First-principles data

| Crystal | Case | Functional | Remark | Bader charge on Zn at the site of attack [e] | net atomic charge of the leaving O from Bader analysis [e] |
|---|---|---|---|---|---|
| ZnSnO3 with an amorphous structure | reaction Zn-O + H2O → Zn-OH + H-O of one molecule with one Zn-O bond, typical site, 2.06 Å Zn–O bond between the attacked Zn (bonded to 5 O) and the leaving O (bonded to 2 Sn and 2 Zn, at 104°, 109° and 110° to the bond), molecule absent | r2SCAN+rVV10 | a learned potential made the glass | 1.31 | -1.28 |